{"compound": "surface reaction Al(CH3)3(a) → Al(CH3)2(a) + CH3(a) on Al-terminated Al3Ta(110) with F preadsorbed at 15.1 atoms nm⁻²", "system": "surface cell area 1.4 nm²", "method": "RPBE//rev-vdW-DF2", "remark": "the layer has a lower arrangement that the search missed; the surface itself rearranges; counts from the reactant's rearranged layer; the top may be too high, as its layer is in a higher form than the reactant's; the search may have missed a lower arrangement of the layer; may include a further rebuilding of the surface; the path may rise further; any barrier to entering the layer is left out; only an estimate, as no saddle converged", "transition-state energy relative to the gas-phase reactant [eV]": 0.31}
{"compound": "baddeleyite-type HfO2", "system": "scandium–hydrogen complex (Sc_Hf–H_i), charge -1, spin 1/2, about C1 symmetry, nucleus: Hf with 7 O at 2.04 to 2.24 Å, 3.38 Å from the atom with the most spin", "method": "DD-PBE0 on HSE06 geometries", "remark": "hardly checked against measurements for such a metal; this charge is never the stable one; the orbital term is left out, and may be large; the isotropic part lacks core polarization", "isotropic hyperfine coupling constant of ¹⁷⁷Hf [MHz]": 24.1, "dipolar ¹⁷⁷Hf hyperfine coupling constant T (A∥ = a_iso + 2T) [MHz]": -0.97}